First-principles data

| Crystal | Case | Method | Conduction band minimum below the vacuum level [eV] |
|---|---|---|---|
| MgCdS2 | (010) film, about 13 Å thick, with Zn for the outermost Mg | DFT (r2SCAN) | 4.8 |